Computed values

Calculations on an O atom (of a hydroxyl; neighbours Zn at 2.05 Å (which has 4 O), Zn at 2.09 Å (5 O), In at 2.28 Å (6 O); H at 0.971 Å; 0.97 Å from the defect) at interstitial H (charge +1; as a hydroxyl; nearest metals Zn at 2.3 Å, Zn at 2.3 Å, Zn at 2.5 Å, In at 2.6 Å and Ga at 2.9 Å) in non-crystalline InGaZnO4 (1 eV smearing, energy calibration from the experimental ZnO peak position) with r²SCAN with a full core hole (remark: not checked against measurements; a learned potential made the glass) yield a peak cross-section of the O K-edge absorption (1st of 2 peaks) of 1.69 Mb and a peak cross-section of the O K-edge absorption (2nd of 2 peaks) of 0.49 Mb.